Calculated properties

When K6OTe2 (P-3m1, #164) is calculated with TASK, the electron effective mass m* is 0.43 mₑ.